Computed values

Si (silicon), (110) surface plane, H-capped slab of thickness 13.6 Å | hybrid DFT (HSE06) | CBM depth below vacuum: 3.48 eV
B₂CS (11-20) (space group R3m), 5.8-Å-thick slab | DFT (PBEsol) | CBM depth below vacuum: 4.20 eV
chalcopyrite CuInSe2 (space group I-42d), (110) surface, 6.2 Å film | PBE+D3 | CBM depth below vacuum: 4.09 eV [lab value: CuInSe2 (chalcopyrite, I-42d): electron affinity 4.7 eV]
ordered HgSe₀.₅Te₀.₅ (11-20) (space group P3m1), 4.4-Å-thick slab | DFT-LDA | CBM depth below vacuum: 3.97 eV